DFT results

Formula & Symmetry & System & Functional & Remark & Result \\
\hline
SiO2 on Si(001) under 1.5% biaxial tension & - & Si atom (bonded to 1 H at 1.47 Å, 2 O at 1.62 to 1.75 Å and 1 Si at 2.32 Å; bonded to the added H; 0.2 Å into the Si from the interface) at interstitial H (charge +1; 0.4 Å into the amorphous SiO2 from the interface) in a stack & HSE06 ΔSCF & atoms' shifts narrowly missed their lab check; one small model of the interface; includes a wider rearrangement of the stack; the frozen core made Si's shifts 12% too large in test molecules & ΔBE (Si 2p, same atom, with defect minus without) 0.61 eV \\
C & Fd-3m & W on C's site, neutral, 2 unpaired electrons, 1e20 defects/cm³ & PBEsol (partly with r2SCAN force constants) + T-matrix and Boltzmann transport & the same calculation in r2SCAN missed its lab check; leaves out scattering by the defect's spin or reorientation; from a small supercell, whose images affect the defect strongly & ⟨τ_ph-def⁻¹⟩ at 4 THz (mass difference only) 30 ns⁻¹; ⟨τ_ph-def⁻¹⟩ at 6 THz (mass difference only) 1500 ns⁻¹; ⟨τ_ph-def⁻¹⟩ at 8 THz (mass difference only) 210 ns⁻¹; ⟨τ_ph-def⁻¹⟩ at 12 THz (mass difference only) 71 ns⁻¹; ⟨τ_ph-def⁻¹⟩ at 16 THz (mass difference only) 54 ns⁻¹; ⟨τ_ph-def⁻¹⟩ at 24 THz (mass difference only) 80 ns⁻¹ \\
β-Si3N4(0001) with 6.0 NH2 and 6.0 NH per nm² & - & etch step (*N)2SiF2 + H(g) → (*N)SiHF2 + *N• (H• breaking the Si-N back bond, from the Si side; once the site has reacted with 1 HF; the site also has a dative bond to *NH2), 1.50 nm² cell & r2SCAN+rVV10 & - & Si-H separation at the saddle point (bond formed in the reaction) 1.53 Å; r(Si-N) at the TS, bond broken 2.14 Å; lower bound on the imaginary frequency of the transition state 209 cm⁻¹ \\
gas-phase EI fragmentation pathway TaO(OH)₂ + e⁻ → [TaO(OH)]⁺ + OH + 2e⁻ & - & - & B2GP-PLYP-D3(BJ)//ωB97X-D3(BJ) & not checked against measurements & thermochemical threshold E_th(0 K) 13.04 eV \\
reaction Me-amd* → CH3NC(CH3)NCH2* + H* on Al-terminated RuAl(100) & - & Me-amd: N,N'-dimethylacetamidinate & rev-vdW-DF2 & not checked against measurements & ΔE of reaction with adsorbates at infinite separation 0.43 eV \\
Sb in place of one Si atom 3.1 Å below the Ni-terminated δ-Ni2Si(100) surface & - & axes b < a < c & rev-vdW-DF2 & this method missed its lab check on pure metals; the clean slab may be magnetic & substitution energy E_sub with SbH₃ gas minus 3/2 H₂ as the Sb reservoir and solid Si as the Si reservoir 0.37 eV \\
dried amorphous SiO2, with strained, exposed Si and 1.4 free OH per nm² & - & Al atom (bonded to 3 Cl, and to O of the surface) of intact adsorbed AlCl3, coverage 0.69 per nm² & HSE06 ΔSCF on r2SCAN+rVV10 geometries & not checked against measurements; one small patch, and a learned potential made the glass; the surface is metastable, as it has a lower form; at best metastable, as a reacted form is lower & ΔE_B(Al 2p3/2) relative to Al bound to 3 Cl in AlCl₃(g) -1.83 eV \\
gas-phase reaction AlH(CH3)I → AlHI + CH3 & - & - & rev-vdW-DF2//PBE0-D3(BJ) & not checked against measurements & enthalpy of reaction at 298 K 321.1 kJ mol⁻¹ \\
gas-phase dissociation SiH3Me⁺ → SiH3⁺ + CH3 & - & - & ωB97M-V//ωB97X-D3(BJ) & not checked against measurements & reaction energy for dissociation at 0 K 1.37 eV \\
Si(111):Cl with one Cl on every top-layer Si atom, plus 10.4 adsorbed Cl per nm² & - & reaction Cl(g) → Cl(surface), 1.15 nm^2 surface supercell & rev-vdW-DF2//r2SCAN+rVV10 & r2SCAN+rVV10 missed its lab check on metals; a rebuilt layer, which a real surface needn't reach & mean energy of reaction for building up this coverage from zero -2.78 eV \\
Mo thermal ALD on Mo(321) with a MoCp2H2–O₃–H₂ pulsing sequence & - & doses: 10 Pa for 2 s then 100 Pa for 10 s then 100 Pa for 10 s, with 5 s purges & a mean-field microkinetic model on rev-vdW-DF2 (worse than guessing on published processes) & this model missed its lab check; every site acts as a step edge in the model; the precursor already loosens a ligand as it lands; the model has no sink for the precursor's carbon, so any that stays limits growth; saturation is unsure, as dense layers rebuild the surface; by-products leave only because the model's crowding weakens their binding; self-limited growth, with solid MoO2 favoured; the cycles swing, perhaps falsely, and their mean is taken & net Mo gain per ALD cycle at a substrate temperature of 100 °C 0.54 atoms/nm² \\
Sc₂Ni₂In & P4/mbm & after r2SCAN structural relaxation & r2SCAN + SOC + Boltzmann transport with a constant mean free path & the same calculation in r2SCAN missed its lab check; so anisotropic that a polycrystal's value can lie far from the mean & normal Hall coefficient at 295 K (low field along a, negative for n-type conduction) -0.198 ×10⁻¹⁰ m³/C; low-field ordinary Hall coeff. (295 K, B ∥ c, n-type negative) -10.4 ×10⁻¹⁰ m³/C; direction-averaged ordinary low-field Hall coefficient R_H at 295 K (negative for electrons) -3.61 ×10⁻¹⁰ m³/C \\
3-atom Au cluster on clean beta-phase Mo₂N(001) & - & lowest-energy flat-lying configuration & GGA-PBEsol & the flat form isn't level & smallest Au-Au separation within the cluster 2.60 Å; d_min(Mo_surf) 2.67 Å; net Bader charge of the cluster -1.25 e; total Hirshfeld spin moment of the cluster 0.0 μB; adhesion energy from a single-point free-cluster reference at the supported geometry (positive if bound) 7.21 eV \\
zirconium digermanide (ZrGe₂) & Cmcm & r2SCAN-optimized geometry with lattice parameters c < a < b & r2SCAN + SOC + Boltzmann transport with a constant mean free path & the same calculation in r2SCAN missed its lab check; so anisotropic that a polycrystal's value can lie far from the mean & normal Hall coefficient at 295 K (low field along a, negative for n-type conduction) -31.8 ×10⁻¹⁰ m³/C; normal Hall coefficient at 295 K (low field along b, negative for n-type conduction) -6.62 ×10⁻¹⁰ m³/C; low-field ordinary Hall coeff. (295 K, B ∥ c, n-type negative) -31.2 ×10⁻¹⁰ m³/C; direction-averaged ordinary low-field Hall coefficient R_H at 295 K (negative for electrons) -23.2 ×10⁻¹⁰ m³/C \\
wurtzite GaN & P63mc & As on Ga's site, net spin 1 μB at charge +1 and 0 μB at charge 0 & r2SCAN + one-dimensional multiphonon theory with HSE06 coupling & one charge is never the lowest (negative U); one vibration describes it poorly; from an extrapolated curve; such values missed their lab check badly, and real capture can be far faster & hole capture cross section by direct multiphonon emission at 300 K for the defect in charge state 0 4.6e-18 cm² \\
the reaction CH2C(C)CC* → CH2CCC* + C* on Ru(0001) & - & - & harmonic transition-state theory on r2SCAN+rVV10//rev-vdW-DF2 & the same calculation in rev-vdW-DF2 missed its lab check on barriers & log10(k_1/s⁻¹), forward step, T = 200 °C -0.6; log10(k_1/s⁻¹), forward step, T = 300 °C 1.9; log10(k_1/s⁻¹), forward step, T = 400 °C 3.7; log10(k_rev/s⁻¹) at 300 °C, per site at unit coverages -0.9 \\
gaseous Si2H5 & - & name: disilanyl radical & B2GP-PLYP-D3(BJ)//ωB97X-D3(BJ) & not checked against measurements & vertical IE 8.26 eV; VEA 1.07 eV; EA (adiabatic) 1.68 eV; anion VDE 2.34 eV \\
the gas-phase dissociation WFCl4 → WCl4 + F & - & - & r2SCAN-D4//ωB97X-D3(BJ) & not checked against measurements & dissociation energy at 0 K 4.50 eV \\
zinc-blende Ge₀.₅Si₀.₅ & F-43m & Ba_Si defect & r²SCAN & - & Bader charge on Ba for defect charge state q = 0 1.11 e; Bader charge on Ba for defect charge state q = -1 1.14 e; Bader charge on Ba for defect charge state q = -2 1.15 e \\
ion-pair production in the gas phase (e + Mo(OH)₄ → Mo(OH)₃⁺ + OH⁻ + e) & - & - & B2GP-PLYP-D3(BJ)//ωB97X-D3(BJ) & not checked against measurements; a ground state's spin is unsure & thermochemical threshold E_th(0 K) 9.30 eV \\
gas-phase reaction TeH(NEtMe) → Te + HNEtMe & - & - & transition-state theory on r2SCAN-D4//PBE0-D3(BJ) & not checked against measurements; the products need a change of spin & log10 of the HPL rate constant k∞ in s⁻¹ at 200 °C -0.6; log10 of the HPL rate constant k∞ in s⁻¹ at 300 °C 1.7; log10 of the HPL rate constant k∞ in s⁻¹ at 400 °C 3.4 \\
the reaction SiH2Br2* → SiH2Br* + Br* on Si-terminated Mo3Si(110) & - & - & harmonic transition-state theory on RPBE//rev-vdW-DF2 & it probably has a faster way to split & log10(k_1/s⁻¹), forward step, T = 200 °C 9.9; log10(k_1/s⁻¹), forward step, T = 300 °C 10.3; log10(k_1/s⁻¹), forward step, T = 400 °C 10.7; log10(k_rev/s⁻¹) at 300 °C, per site at unit coverages 9.7; log10 of the reactive sticking coefficient at 300 °C -0.2 \\
an adatom of Sb on free-standing monolayer 1T-SnS2 & - & - & r2SCAN+rVV10 & depends on the cell's size; a carrier spreads over the cell; not checked against measurements & binding energy of the free neutral atom to the sheet (positive if bound) 0.99 eV \\
tantalum (Ta) & Im-3m & interstitial H at the coherent twin boundary on (112), after a lateral shift from the ideal structure & RPBE on r2SCAN geometries & not checked against measurements & segregation energy at the lowest-energy site in the fault (negative = bound) 0.029 eV; minimum segregation energy among sites near the fault, negative if attractive 0.036 eV \\